According to r2SCAN, SrCuAu4Ga2 (R-3m) has an absorption of a small sphere in water (400 to 700 nm) of 22 μm²/μm³ and an absorption of a small sphere in water (700 to 1350 nm) of 2.7 μm²/μm³.
At the r2SCAN level, SrAg6In4 (P-6) shows a wavelength (dip in reflectance) of 520 nm and a reflectance (dip in reflectance) of 59 %.
According to HSE06, Ba2AuTe3 (Cmcm) has a calculated band gap of 0.0 eV.
According to r²SCAN+rVV10, SbI2F6 (P-1) has a formation energy of -1.9 eV per atom.
At the r2SCAN level, Sb-121 Moessbauer spectrometry of CrSb2 (Pnnm) shows an isomer shift against InSb (Sb) of -0.47 mm/s, a quadrupole coupling (Sb) of 12.58 mm/s, a field gradient Vzz (Sb) of -28.7 ×10²¹ V/m² and a field gradient's asymmetry (Sb) of 0.04.
According to r2SCAN, Y3RhPt2InGe2 (Amm2) has a mean Bader charge (Y) of 1.74 e, a mean Bader charge (Rh) of -1.02 e, a mean Bader charge (Pt) of -1.76 e, a mean Bader charge (In) of -0.01 e and a mean Bader charge (Ge) of -0.34 e.
According to r2SCAN, In12Ga7Sn (R-3) has a calculated band gap with spin-orbit coupling of 0.00 eV.
At the r2SCAN level, Ca2NiB10 (Pbam) shows a reflectance (450 nm) of 40 %, a reflectance (550 nm) of 47 %, a reflectance (633 nm) of 46 % and a reflectance (650 nm) of 46 %.
According to r2SCAN, V2Mn3CoGa2 (R3m) (remark: metallic, and in good metals electrons carry most of the heat) has a bulk over shear modulus of 2.08, a longitudinal sound speed of 5.07 km/s, a transverse sound speed of 2.74 km/s, a mean sound speed of 3.06 km/s, a Debye temperature of 384 K and a minimum lattice thermal conductivity of 1.0 W/(m K).
According to r2SCAN, NaHg2GaF8 (P2/m) has a quadrupole coupling size (Ga) of 14.9 MHz and a highest NQR line (Ga) of 7.96 MHz.
According to r2SCAN, FeZn5 (Cm) has a site moments (Fe) of 2.61 μB.
At the r²SCAN+rVV10 level, C18H8CuF4N2O4 (P-1) shows a nearest neighbours (H–C) of 1.08 Å, a nearest neighbours (C–O) of 1.23 Å, a nearest neighbours (N–C) of 1.33 Å, a nearest neighbours (C–F) of 1.34 Å, a nearest neighbours (C–C) of 1.38 Å and a nearest neighbours (Cu–O) of 1.93 Å.